bare Cu(111), reaction Ta(NtBu)(NMe2)3 → C10H26N4Ta* + H* (by C-H scission; Ta(NtBu)(NMe2)3 = (tert-butylimido)tris(dimethylamido)tantalum), 1.48 nm² cell, gas at 10 Pa by transition-state theory on rev-vdW-DF2//r2SCAN+rVV10 (remark: this method missed its lab check on sticking probabilities; assumes that the H is carried off) => base-10 logarithm of the per-site net rate in s⁻¹ at 150 °C, assuming no competing reactions 1.5, base-10 logarithm of the per-site net rate in s⁻¹ at 250 °C, assuming no competing reactions 0.3, base-10 logarithm of the per-site net rate in s⁻¹ at 350 °C, assuming no competing reactions -0.5, base-10 logarithm of the per-site net rate in s⁻¹ at 450 °C, assuming no competing reactions -1.0